Calculated properties

When monoclinic AlGa3N3As (Cm, no. 8) is calculated with PET-OMAD-S (machine-learned potential), the volume is 13.4 Å³/atom.